According to r²SCAN, tetragonal ordered RbCu2Te0.5S1.5 (P4/mmm, no. 123) has a calculated density of 4.96 g/cm³, a decomposition energy ΔEd (compound minus competing phases) of 0 meV/atom, an atomisation energy per atom of 3.47 eV/atom and an electronic DOS g(EF) of 0.45 per eV per atom.